Computed values

KSbTe2 [R-3m, No. 166] by HSE06, on the structure from r²SCAN+rVV10 -> ε∞ (HSE06) 11.73
gadolinium titanium tantalate (GdTiTaO6) [Pna21, No. 33] by r²SCAN+U -> rigidity modulus 98 GPa, Young's modulus (Y) 251 GPa
Nb2Si3Sb [P4mm, No. 99] by DFT (PBEsol) -> cell volume per atom 17 Å^3/atom
NaCuO2 [Pmmn] by r²SCAN+U -> E_f -1.1 eV per atom